Calculated properties

| Crystal | Symmetry | System | Theory | Remark | Result |
|---|---|---|---|---|---|
| α-cristobalite SiO2(101) with 4.9 single silanols per nm² | - | etch step (*O)SiF2(CH3) + HF(g) + NH3(g) → *OH + NH3(g) + SiF3(CH3)(g) (HF breaking the last Si-O back bond, with NH3 as the proton's relay), 1.63 nm² cell | HSE06-D3(BJ)//r2SCAN+rVV10 with a CCSD(T) cluster correction | not checked against measurements | reaction energy (from the separated reactants to the separated products) 0.09 eV; reaction energy (from the separated reactants to the adsorbed products, before desorption) -0.98 eV; desorption energy of both gaseous products 1.07 eV |
| AlN(10-10), with one F on each top Al and one H on each top N | - | etch step *Al + *NH2 + HBr(g) → *Al-Br + NH3(g) (HBr turning NH2 into NH3; once the site has reacted with 1 HBr), 0.93 nm² cell | HSE06-D3(BJ)//r2SCAN+rVV10 | not checked against measurements; includes the relief of any strain from the step before; the reference surface relaxed to a lower form | reaction energy (from the separated reactants to the separated products) 0.45 eV; reaction energy (from the separated reactants to the adsorbed products, before desorption) 2.49 eV |
| amorphous oxide of In and Ga in the atomic ratio 1:5 | - | O atom (bonded to 3 Ga; 3.36 Å from the defect) at an O vacancy holding one H (charge -1; as H on metal; the missing O was bonded to 1 In and 2 Ga; nearest metals In at 1.9 Å, Ga at 2.0 Å, Ga at 2.8 Å, Ga at 3.5 Å and Ga at 3.6 Å) | LAK on r2SCAN geometries | such values missed their lab check; a learned potential made the glass; it may ionize in a larger cell; metals trap two of the electrons, and in HSE06 such forms are almost never as stable as charge +1 | quadrupole coupling C_Q of ¹⁷O 4.61 MHz |
| a shorted capacitor of polar (Pca21) Hf0.5Zr0.5O2 (001) between O-ended IrO2(100) electrodes | - | 8 cation planes thick, ordered alloy, rutile IrO2 strained to fit the film, abrupt single-domain model, polarization counted from cubic fluorite, with 1/2 O removed for each outermost cation at its top interface, polarized toward the top interface, planes counted from the interface that the polarization points away from | r2SCAN+rVV10 | not checked against measurements; an electrode reconstructed; the film became distorted at an interface | out-of-plane polar cation-anion offset in cation plane 2 0.10 Å; out-of-plane polar cation-anion offset in cation plane 3 0.18 Å; out-of-plane polar cation-anion offset in cation plane 4 0.18 Å; out-of-plane polar cation-anion offset in cation plane 5 0.18 Å; out-of-plane polar cation-anion offset in cation plane 6 0.18 Å; out-of-plane polar cation-anion offset in cation plane 7 0.17 Å |
| IrO2 | P42/mnm | Mn migration by the vacancy mechanism, on Ir's site, paired with a vacancy of Ir, rich limits set by the pure elements or spontaneous vacancies, ignoring other compounds | RPBE on r2SCAN geometries | the same calculation in r2SCAN missed its lab check; a saddle isn't fully relaxed; a lower path may be missing; diffusion in real samples may be far faster | activation energy of diffusion with equilibrium vacancies (Ir-rich) 5.94 eV; activation energy of diffusion with equilibrium vacancies (O-rich) 4.12 eV |
| amorphous oxide of In and Zn in the atomic ratio 5:1 | - | O atom (neighbours Zn at 2.11 Å (which has 5 O), Zn at 2.16 Å (4 O), In at 2.17 Å (5 O), In at 2.18 Å (3 O); 2.62 Å from the defect) at an O vacancy (charge 0; the missing O was bonded to 2 In and 1 Zn; nearest metals In at 1.2 Å, In at 2.1 Å, Zn at 2.2 Å, Zn at 3.1 Å and In at 3.4 Å), 1 eV line broadening, absolute energy scale set by the measured peak of ZnO | r2SCAN with a full core hole | such values missed their lab check; a learned potential made the glass | onset of the O K-edge absorption (where the cross-section reaches 0.25 Mb) 531.09 eV; centroid of the O K-edge absorption (over 528 to 548 eV) 538.38 eV; peak energy of the O K-edge absorption (1st of 5 peaks) 532.2 eV; peak energy of the O K-edge absorption (2nd of 5 peaks) 535.2 eV; peak energy of the O K-edge absorption (3rd of 5 peaks) 536.9 eV; peak energy of the O K-edge absorption (4th of 5 peaks) 540.9 eV |
| a-In–Ga–Zn–O with cation ratio In:Ga:Zn = 1:3:2 | - | O atom (bonded to 1 Ga and 2 Zn; to 2 Ga and 1 Zn without the defect; 2.74 Å from the defect) at an O vacancy holding one H (charge +1; as H on metal; the missing O was bonded to 1 Ga and 3 Zn; nearest metals Zn at 1.9 Å, Zn at 1.9 Å, Ga at 2.4 Å, Zn at 3.0 Å and Ga at 3.4 Å) | HSE06 on r2SCAN geometries | such values missed their lab check; a learned potential made the glass | quadrupole coupling C_Q of ¹⁷O 4.65 MHz |
| polar orthorhombic Hf0.5Zr0.5O2(111) thin film (space group Pca2_1) with rhodium (111) top and bottom electrodes shorted together | - | 6 cation planes thick, ordered alloy, fcc Rh strained to fit the film, abrupt single-domain model, polarization counted from cubic fluorite, with 1/2 H added for each outermost cation at its top interface, at the bottom electrode | RPBE on r2SCAN+rVV10 geometries | the same calculation in r2SCAN+rVV10 missed its lab check; includes any change in the interface's bonding | change in the electron barrier on polarization switching (pointing away from the electrode minus toward it) -0.11 eV |
| pristine Ru(0001) | - | band of the antisymmetric Ru-O stretch of O bonded to C and three Ru (mixed with the skeletal bend at Ru bonded to O and 9 Ru; 2 modes per cell) at the reacting site before the step OMe* → O* + CH3* (earlier: OMe is adsorbed alone), simulation cell of 1.0 nm² | rev-vdW-DF2 | not checked against measurements | infrared intensity (per cell, field normal to the surface) 0.1 km/mol |
| 4H-SiC | P63mc | Cd on Si's site, 4H polytype, charge 0, spin 1, on the hexagonal site of Si, about Cs symmetry, nucleus: Si with 4 C at 1.84 to 1.89 Å, 1.84 Å from the atom with the most spin, mean of 2 alike | DFT-HSE06 | the isotropic part lacks core polarization | principal ²⁹Si hyperfine value (smallest in size) 10.0 MHz; principal ²⁹Si hyperfine value (middle in size) 10.6 MHz; principal ²⁹Si hyperfine value (largest in size) 10.7 MHz |
| bare Ta(110) | - | C atom (in C2H5Al; bonded to 3 H and Al) of reacted AlMe2Cl (split into C2H5Al (on Ta), H (on Ta) and Cl (on Ta)), coverage 0.81 per nm² | r2SCAN+rVV10 | other products may be lower | bond length C-H 1.09 Å; bond length C-Al 1.95 Å; height above the adsorbate-free surface's top heavy atom 4.2 Å |
| reaction Al(CH3)3* → Al(CH3)2* + CH3* on Al/Ir-terminated IrAl(110) precovered with 7.8 Cl per nm² | - | A = 1.02 nm² | r2SCAN+rVV10//rev-vdW-DF2 | this method puts whole depositions too far uphill; the layer rearranges into a higher form than its reference, and a lower one may exist; it may split as it lands | reaction energy (each species adsorbed separately) -0.09 eV |
| one Pb atom on free-standing monolayer 1H-MoSe2 with a vacancy of one Mo and three of its Se neighbours (cut from the upper face) | - | where it lands from above | r2SCAN+rVV10 | this method missed its lab check | height above the sheet's mid-plane 2.20 Å |
| TiF4* + SiCl3* → TiF3* + SiCl3F* on Si/Ti-terminated C54-phase TiSi2(131), indexed in the a < b < c setting | - | - | r2SCAN+rVV10//rev-vdW-DF2 | this method puts whole depositions too far uphill | reaction energy (each species adsorbed separately) 1.03 eV |
| wurtzite GaN | - | In_Ga–Li_Ga complex, charge -2, Cs symmetry, atom: the defect's Li, with 4 N as neighbours | DFT-r2SCAN | - | on-site force constant (stiffest axis, with all other atoms held) 6.42 eV/Å²; on-site force constant (middle axis, with all other atoms held) 5.84 eV/Å²; on-site force constant (softest axis, with all other atoms held) 5.75 eV/Å² |
| gas-phase dissociative ionization e⁻ + Si(NMe2)(OMe) → Si(OMe) + NMe2⁺ (rearranged) + 2 e⁻ | - | - | ωB97M-V//ωB97X-D3(BJ) | not checked against measurements | thermochemical threshold energy at 0 K 9.76 eV |